Simulation summary

monoclinic Co2Fe8Si(100) [C2/m], 13.7 Å film by r²SCAN+rVV10 -> specific surface energy 3.20 J m⁻²
Sr2LuNbO6 [P21/c], (010) surface, 11.6 Å film by DFT-PBEsol -> specific surface energy 1.19 J m⁻²
monoclinic Cu7Pt3(010) [C2/m], 3.7 Å film by DFT (r2SCAN) -> specific surface energy 1.84 J m⁻²
KO [Cmce], (110) surface, 7.2 Å film by DFT-PBEsol -> specific surface energy 0.37 J m⁻²
orthorhombic NiPdCo4(110) [Amm2], 5.4 Å film by AM05 (remark: doubtful: it includes the strain energy of another functional's geometry) -> specific surface energy 2.87 J m⁻²
monoclinic Pd2Ca3As4(110) [C2/m], 8.1 Å film by optB88-vdW (remark: doubtful: it includes the strain energy of another functional's geometry) -> specific surface energy 0.86 J m⁻²
monoclinic VRb2Se5(001) [C2], 4.9 Å film by r²SCAN+rVV10 (remark: not the ground state; doubtful: it includes the strain energy of another functional's geometry) -> specific surface energy 0.26 J m⁻²
YbCoO3 [Pnma], (100) surface, 10.8 Å film by DFT (r2SCAN) -> specific surface energy 1.93 J m⁻²
cubic CuBaSi(001) [P213], 6.5 Å film by DFT (r2SCAN) -> specific surface energy 0.74 J m⁻²
tetragonal Y2SbTe(110) [P4/mmm], 12.2 Å film by DFT-PBEsol -> specific surface energy 0.52 J m⁻²
tetragonal AuTa(101) [P4/mmm], 11.8 Å film by hybrid DFT (HSE06) (remark: doubtful: it includes the strain energy of another functional's geometry) -> specific surface energy 1.90 J m⁻²
orthorhombic La7Sr(010) [Immm], 11.4 Å film by r²SCAN+SOC (remark: doubtful: it includes the strain energy of another functional's geometry) -> specific surface energy 0.74 J m⁻²
cubic ZnBa(110) [Pm-3m], 22.6 Å film by vdW-DF-cx (remark: doubtful: it includes the strain energy of another functional's geometry) -> specific surface energy 0.86 J m⁻²
Cd5SSe2Te2 [Cm], (010) surface, 6.6 Å film by hybrid DFT (HSE06) -> specific surface energy 0.30 J m⁻²
tetragonal V2Sc(110) [I4/mmm], 6.7 Å film by SevenNet-l3i5 (machine-learned potential) -> specific surface energy 1.58 J m⁻²
monoclinic Mo8WNb2(001) [C2/m], 20.4 Å film by PET-MAD-S 1.6 (machine-learned potential) -> specific surface energy 3.09 J m⁻²